transition-state theory on HSE06-D3(BJ)//r2SCAN+rVV10 gives the reaction C-H* + RuO4 → C-(RuO4·H)* at a full inhibitor layer of octylphosphonic acid (bound by OctPO3H2 + OH* → PC8H18O3* + H2O; 0.7 per nm²) on methylated amorphous SiO2 (a model of SiOCH), with 2.8 Si-CH3 and 1.4 OH per nm² (1.45 nm² cell, gas at 10 Pa) (remark: not checked against measurements; an unconfirmed saddle; one patch of a glass that a learned potential made; the slab may have a lower form; with estimated vibrations) a log10 of the net rate per site in s⁻¹ at 150 °C, for this reaction in the absence of competing ones of -7.4, a log10 of the net rate per site in s⁻¹ at 250 °C, for this reaction in the absence of competing ones of -6.0 and a log10 of the net rate per site in s⁻¹ at 350 °C, for this reaction in the absence of competing ones of -5.0.
transition-state theory on rev-vdW-DF2//r2SCAN+rVV10 gives the reaction N-H* + HfCp(NMe2)3 → N-Hf(C5H5)(NMe2)2* + HNMe2 (HfCp(NMe2)3 = (cyclopentadienyl)tris(dimethylamido)hafnium) at a full inhibitor layer of butanoic acid (bound by nPrCOOH + NH2* → C4H7O2* + NH3; 4.3 per nm²) on amorphous Si3N4 with 4.3 NH2 and 4.3 NH per nm² (1.16 nm² cell, gas at 10 Pa) (remark: not checked against measurements; from a constrained structure, not a true saddle; its edge-sharing tetrahedra may be unusually reactive; one patch of a glass that a learned potential made; the final products' energy is unknown; the slab has a lower form; with estimated vibrations) a log10 of the net rate per site in s⁻¹ at 150 °C, for this reaction in the absence of competing ones of -65.0, a log10 of the net rate per site in s⁻¹ at 250 °C, for this reaction in the absence of competing ones of -53.4 and a log10 of the net rate per site in s⁻¹ at 350 °C, for this reaction in the absence of competing ones of -45.5.